gaseous CF3CO, name: trifluoroacetyl radical
functional: PBE0-D3(BJ)//ωB97X-D3(BJ)
remark: this method's mean absolute error is over its lab check's limit
electron affinity (adiabatic): 1.37 eV